SnSb2Te4 in R-3m, isolated sheet, 1 layer by HSE06 => ionisation energy 5.04 eV
rhombohedral Bi2Se3 in R-3m, sheet, 1 layer by PBE+D3(BJ) => ionisation energy 5.91 eV
ScZnInO4 in R3m, (11-20) surface, 8.5 Å film by PBEsol => ionisation energy 5.39 eV
Sn2GeSeTe2 in P3m1, (11-20) surface, 4.3 Å film by optB86b-vdW => ionisation energy 4.84 eV
LaYO3 in P-3m1, (11-20) surface, 7.5 Å film by LDA => ionisation energy 4.40 eV
chalcopyrite MgSiAs2 in I-42d, (110) surface, 8.4 Å film by WC => ionisation energy 5.09 eV
hexagonal CsMgCl3, (11-20) surface, 14.9 Å film by PBEsol => ionisation energy 6.64 eV
CdGeP2 in R3m, (11-20) surface, 8.0 Å film by LDA => ionisation energy 5.24 eV